Simulation summary

Compound & Space group & System & Functional & Result \\
\hline
CrHgO2 & R-3m & spins up-up-down-down & r2SCAN meta-GGA & density of electronic states g(E) within roughly 0.4 eV on either side of the Fermi level 0.563 states/eV per atom; highest spin moment of any atom 2.467 Bohr magnetons; total energy with respect to the solution started from parallel spins 117.2 meV per Cr atom \\
Nb2Ni5Pd5 & Pmmm & - & DFT-LDA & density of electronic states g(E) within roughly 0.4 eV on either side of the Fermi level 0.843 states/eV per atom \\
MoTi$_{3}$S$_{4}$Se$_{4}$ & P3m1, no. 156 & at the lattice parameters of MoSn$_{3}$S$_{4}$Se$_{4}$ & SCAN+rVV10 & density of electronic states g(E) within roughly 0.4 eV on either side of the Fermi level 0.446 states/eV per atom \\
Sr$_{2}$Ni$_{2}$SnSi$_{3}$ (strontium nickel tin silicide) & Cm, no. 8 & uniaxial ε_[100] = +1.5%, ε$_{⊥}$ = 0 & vdW-DF-C09 & density of electronic states g(E) within roughly 0.4 eV on either side of the Fermi level 0.465 states/eV per atom \\